Computed values

crystal, system, theory, remark, average length of the bonds undergoing the stretching vibration [Å], axial component of the bond's Cartesian interatomic force constant [eV/Å²], portion of the band attributable to the stated motion [%]
a-SiO2 with 4.1 surface OH sites per nm², "band of the Si-O stretch of O bonded to Hf and Si (mixed with the Si-O stretch of OH bonded to Si; the lower in wavenumber of 2 such; one mode per cell) at the reacting site before the step (O)2Hf(NEtMe)2* + H2O → (O)2Hf(NEtMe)(OH)* + HNEtMe (earlier: Hf(NEtMe)4 binds at O-H and loses NEtMe as HNEtMe, then the grafted group loses NEtMe as HNEtMe to another O-H), lateral cell size 1.5 nm²", r2SCAN+rVV10, "one small patch, and a learned potential made the glass", 1.600, 28.1, 65